Simulation summary

At the MACE-MPA-0 (machine-learned potential) level, a neutral missing scandium atom (VSc) (14-fold site) in MgSc$_{4}$RuGa$_{2}$ in No. 166 (32-atom cell, chemical potentials of the pure elements) shows a ΔE$_{f}$ of 2.46 eV.

According to GGA-PBEsol, a neutral Rh interstitial in LiRhSe2 in P-3m1 (36-atom cell, from the pure elements) has a ΔE$_{f}$ of 2.10 eV.